Computed values

vanadium(III) nitride (P-6m2), Ga substitutional on N by PBEsol on r2SCAN geometries (remark: not checked against measurements) -> solution energy of Ga relative to bulk Ga and N2 8.91 eV
amorphous InGaZnO4, Ga atom (bonded to 4 O; 2.92 Å from the defect) at an O vacancy holding one H (charge -1; as H on metal; the missing O was bonded to 1 In, 2 Ga and 1 Zn; nearest metals Zn at 1.9 Å, Ga at 1.9 Å, In at 2.5 Å, Ga at 2.9 Å and Ga at 3.1 Å) by r2SCAN (remark: such values missed their lab check; a learned potential made the glass; it may ionize in a larger cell; metals trap two of the electrons, and in HSE06 such forms are almost never as stable as charge +1; includes a lasting rearrangement of the glass) -> ⁷¹Ga quadrupole coupling constant (C_Q) 16.6 MHz, electric field gradient asymmetry parameter 0.51
a-InGaO (In:Ga = 3:1), O atom (neighbours In at 2.10 Å (which has 5 O), In at 2.13 Å (6 O), In at 2.14 Å (5 O); 2.3 Å from the defect) at interstitial H (charge -1; as H on metal; nearest metals Ga at 1.6 Å, In at 2.3 Å, In at 3.0 Å, Ga at 3.4 Å and In at 3.5 Å) by HSE06 on r2SCAN geometries (remark: such values missed their lab check; a learned potential made the glass; usually not the lowest form at this charge; includes a lasting rearrangement of the glass) -> ¹⁷O quadrupole coupling C_Q (eQV_zz/h) 4.19 MHz, electric field gradient asymmetry parameter 0.30
scandium trialuminide (Pm-3m), Re diffusion via vacancies, Al sublattice, paired with V_Al, rich limits at the elemental references or the onset of spontaneous vacancy formation, other compounds not considered by r2SCAN (remark: this method missed its lab check; diffusion in real samples may be far faster) -> Q with thermal equilibrium vacancies (Al-rich limit) 3.93 eV, Q with thermal equilibrium vacancies (Sc-rich limit) 3.28 eV
β-ZrF4(100) with one additional formula unit of ZrF4, reaction Zr* + 4 F* + 2 iPrOH(g) → ZrF2(OiPr)2(g) + 2 HF(g) at the added Zr atom (originally bonded to 6 F), surface unit cell of 1.54 nm² by ωB97M-V//r2SCAN+rVV10 (remark: r2SCAN+rVV10 missed its lab check on which materials etch) -> overall reaction energy per removed atom 2.76 eV
intragranular diffusion of Ar in bulk Rh by RPBE (remark: the same calculation in r2SCAN missed its lab check) -> energy barrier for migration of the pair formed by Ar on a Rh site and a Rh vacancy 2.16 eV
Si2N2O (Cmc21), Ni on Si's site, net spin 5 μB at charge +1 and 4 μB at charge 0 by HSE06 (remark: the spin is unsure) -> total mass-weighted distortion ΔQ (+1/0) 1.40 amu^½ Å, maximum displacement of any atom between the q = +1 and q = 0 geometries 0.11 Å
amorphous MgAl2O4, reaction Mg-O + HF → Mg-F + H-O of one molecule with one Mg-O bond, at one 2.32 Å bond picked as typical, with the attacked Mg bonded to 6 O, and the leaving O to 2 Al and 2 Mg at angles of 84°, 91° and 134° to the bond by PBE0-D3(BJ) on r2SCAN+rVV10 geometries (remark: a learned potential made the glass) -> calculated electronic gap of the cell at k = 0 before the gas molecule enters 5.84 eV
Mo (Im-3m), cleavage through a sheet of W on Mo sites in the (100) plane, 2.52 W per nm² or 1 per 4 primitive cells of the plane, neutral cell, cut between atomic planes 1.58 Å apart by r2SCAN (remark: r2SCAN probably overstates the clean faces' magnetism) -> normal traction Tn at rigid opening δ = 0.25 Å 32.0 GPa, normal traction Tn at rigid opening δ = 0.45 Å 42.1 GPa, normal traction Tn at rigid opening δ = 0.65 Å 44.3 GPa, normal traction Tn at rigid opening δ = 0.9 Å 41.7 GPa, normal traction Tn at rigid opening δ = 1.4 Å 30.2 GPa, normal traction Tn at rigid opening δ = 2.2 Å 12.8 GPa
beta-trisilicon tetranitride, C substitutional on Si by r2SCAN with HSE06 band edges + a polaron self-interaction correction (remark: the host's gap may be too narrow) -> charge-state transition level (0/+1) referenced to the VBM 0.80 eV
(101) surface of α-cristobalite SiO2 with 4.9 Q³ silanols/nm², band of the O-H stretch of weakly hydrogen-bonded OH bonded to Si (the higher in wavenumber of 2 such; one mode per cell) at the reacting site after the step La-O-H* + HfCl4 → La-O-HfCl3* + HCl (earlier: LaCp3 binds at O-H and loses Cp as CpH, then H2O replaces the grafted group's Cp with OH, releasing CpH (twice)), 1.6 nm² supercell by r2SCAN+rVV10 (remark: such values missed their lab check in r2SCAN+rVV10; the product may have lower forms) -> wave number (harmonic) 3727 1/cm, vibrational wavenumber in the harmonic approximation with hydrogen exchanged for deuterium 2715 1/cm
gaseous Si(OtBu), name: (tert-butoxo)silicon by binary-encounter-Bethe (BEB) theory on Hartree-Fock orbitals with an ωB97M-V threshold (remark: this method missed its lab check) -> peak total electron-impact ionisation cross-section 15.4 Å²